Simulation summary

Compound  Case  Method  Remark  Harmonic frequency ω [cm⁻¹]
α-cristobalite SiO₂(101) with a single-silanol density of 4.9 nm⁻²  gain peak (mostly the C-H stretch of CH bonded to two C and Hf) in the infrared difference spectrum (after less before, reacting groups only, field normal to the surface, 20 cm-1 line width) of the step O-Hf(C5H5)2Cl* + H2O → O-Hf(C5H5)2(OH)* + HCl (earlier: HfCp2Cl2 binds at O-H and loses Cl as HCl), slab model with a cell area of 1.6 nm²  r2SCAN+rVV10  such values missed their lab check in r2SCAN+rVV10; the product may have lower forms  3229